When the (100) surface of MnCu2Zn6 (C2/m) (10.5 Å film) is calculated with DFT (PBEsol) (remark: not the ground state), the work function is 4.00 eV. We ran HSE06 hybrid DFT on a (010)-oriented film of Ni3AsS (about 13 Å thick (on the ordered crystal's own axes), with Te for the outermost S) and found that its work function is 4.53 eV. When a (001)-oriented film of Ca2PtAs2 (about 10 Å thick (on the ordered crystal's own axes), with P for the outermost As) is calculated with SG4, the work function is 3.95 eV. We ran HSEsol on the (100) Ba2AuSe surface (Pmmn) (9.1 Å film) and found that its work function is 2.42 eV. When the (110) Rh3NiGa2 surface (P4/mmm) (6.3 Å film) is calculated with r2SCAN meta-GGA, the work function is 4.79 eV. We ran HSE12s on the (001) surface of YRe4Si2 (P42/mnm) (10.3 Å film) and found that its work function is 4.61 eV. We ran r2SCAN meta-GGA on the (001) Ta2W surface (I4/mmm) (19.5 Å film) and found that its work function is 4.00 eV. We ran vdW-DF-cx on the (001) AgS2 surface (Pa-3) (15.3 Å film) and found that its work function is 5.18 eV. We ran HISS on a neutral sulfur monovacancy (V(S)) in a sheet of Ta2CS2 (35-atom cell) (remark: doubtful) and found that its work function is 5.63 eV. When a (110)-oriented film of Fr3Bi (about 10 Å thick) is calculated with r2SCAN meta-GGA, the work function is 2.23 eV. We ran r2SCAN meta-GGA on the (001) CeScSi surface (I4/mmm) (7.8 Å film) (remark: doubtful) and found that its work function is 2.35 eV. When the (311) L12 Pt3In surface (Pm-3m) (4.8 Å film) is calculated with HSE06 hybrid DFT, the work function is 4.78 eV. When the (100) ZrTiAs surface (I4/mmm) (3.7 Å film) is calculated with DFT (PBEsol), the work function is 3.74 eV. We ran r2SCAN meta-GGA on the (010) surface of WP2 (C2/m) (7.9 Å film) and found that its work function is 4.92 eV. When the (110) Ti2TaMn3 surface (P4/mmm) (8.4 Å film) is calculated with DFT (PBEsol) (remark: doubtful), the work function is 4.69 eV. We ran r2SCAN meta-GGA on the (110) surface of In5S7 (C2/m) (10.8 Å film) and found that its work function is 5.49 eV.